Calculated properties

Task: estimate the DFT-PBEsol result for a neutral Pt vacancy (site 2 of 3) in La2Pt4ZnGa3 [P-4m2] (30-atom cell, from the pure elements).
Answer: E_form 1.86 eV

Q: What does DFT (r2SCAN) give for MnSn4Se5 [#79]?
A: The hole conductivity effective mass (directional harmonic mean) is 0.252 m_0 and the maximum site-projected spin moment is 4.422 Bohr magnetons.